* L12 TiIr3 (111) surface, 8.9 Å film: DFT-r2SCAN average nearest-neighbor distance ⟨dNN⟩ 2.618 Å, z_max − z_min of the slab's atomic positions 6.557 Å, shortest interatomic distance 2.599 Å
* SrAu2AgAl2, (11-20)-oriented slab, about 9 Å thick, with Cd for the outermost Ag: DFT-PBEsol average nearest-neighbor distance ⟨dNN⟩ 2.711 Å, thickness between the outermost atoms 7.217 Å, minimum distance d_min from a substitution site to any atom in the rest of the slab 2.880 Å